Q: What does r²SCAN give for Zr2Ir3CuSi4 [P-4m2] (+2% biaxial strain in the (001) plane)?
A: The V/N is 15.7 Å³/atom.

Task: estimate the PBEsol result for Bi4HgZnRb4Cs4 [C2/m].
Answer: V/N 52.0 Å³/atom